Simulation summary

When tetragonal Hf2CrIn [P4/mmm, No. 123] is calculated with PET-OMat-S (machine-learned potential), the formation energy from the elements is -0.05 eV per atom.

We ran HSE on orthorhombic Nb5V [Cmmm, No. 65] and found that its formation energy from the elements is 0.04 eV per atom.

We ran LDA on cubic NaRbTe [F-43m, No. 216] and found that its formation energy from the elements is -0.90 eV per atom.

When rhombohedral ordered Mg0.4Zn0.6S0.2Te0.8 [R3m, No. 160] is calculated with r²SCAN, the formation energy from the elements is -0.85 eV per atom.

When tetragonal BeCu2Cl4 [I-42m, No. 121] is calculated with SCAN (remark: doubtful: it includes the strain energy of another functional's geometry), the formation energy from the elements is -1.03 eV per atom.

We ran r2SCAN+SOC on tetragonal Ti2Au [I4/mcm, No. 140] (remark: doubtful: it includes the strain energy of another functional's geometry) and found that its formation energy from the elements is -0.23 eV per atom.

We ran PET-OMat-S (machine-learned potential) on Hf2IrCu [Fm-3m] and found that its formation energy from the elements is -0.57 eV per atom.

When rhombohedral W2Nb5 [R-3m, No. 166] is calculated with MACE-MPA-0 (machine-learned potential), the formation energy from the elements is -0.02 eV per atom.